Simulation summary

bare Ge(100), with buckled dimers (p(2×2)), surface Ge atom (bonded to 3 Ge, and to O of the adsorbate; 0.7 Å below the adsorbate-free surface's top heavy atom) beside intact adsorbed CF3COOH, coverage 0.78 per nm² by HSE06 ΔSCF on r2SCAN+rVV10 geometries (remark: a 3p hole stands in for the 3d one) => core-level Ge 3d5/2 binding energy (from the vacuum level of the adsorbate-free surface, calibrated to one measured line) 34.07 eV, core-level Ge 3d5/2 binding-energy shift (relative to the substrate's own line) 0.25 eV